crystal	space group	case	functional	defect formation enthalpy with the Fermi energy at midgap [eV]
BaZn3Sn4O12 (barium zinc tin oxide)	#204	chromium atom occupying a tin lattice site, in the growth environment that most promotes this defect	r2SCAN with HSE06 band edges	1.30
Sc6WO12 (scandium tungsten oxide)	#148	antisite scandium on the tungsten sublattice, in the growth environment that most promotes this defect	r2SCAN with HSE06 band edges	1.84